crystal; system; method; remark; result
methylated amorphous SiO2 with 2.8 Si-CH3/nm² and 1.4 OH/nm² (model of SiOCH); "reaction O-[C3H9Si]* + Ir(MeCp)(chd) → O-Ir(chd)* + [C3H9Si]MeCp (Ir(MeCp)(chd) = (1,3-cyclohexadiene)(methylcyclopentadienyl)iridium) at a full inhibitor layer of (dimethylamino)trimethylsilane (bound by SiMe3(NMe2) + H* → SiC3H9* + C2H7N; 0.7 per nm²), surface cell area 1.45 nm², p = 10 Pa"; transition-state theory on rev-vdW-DF2//r2SCAN+rVV10; "not checked against measurements; a higher saddle may lie on the way; one patch of a glass that a learned potential made; the slab may have a lower form; with estimated vibrations"; log10 k_fwd (k_fwd in s⁻¹, adsorbed reactant) at 250 °C -18.2
dimerized Si(100)-(2×1) slab bearing one OH per dimer along one side of the row and one H per dimer along the other; "reaction O-[C3H9Si]* + MoCl5 → O-MoCl4* + [C3H9Si]Cl at a full inhibitor layer of (dimethylamino)trimethylsilane (bound by SiMe3(NMe2) + H* → SiC3H9* + C2H7N; 3.4 per nm²), surface cell area 1.18 nm², p = 10 Pa"; transition-state theory on optB88-vdW//r2SCAN+rVV10; "not checked against measurements; an electron may have moved between the precursor and the surface; from a constrained structure, not a true saddle; with estimated vibrations"; log10 k_fwd (k_fwd in s⁻¹, adsorbed reactant) at 400 °C -22.1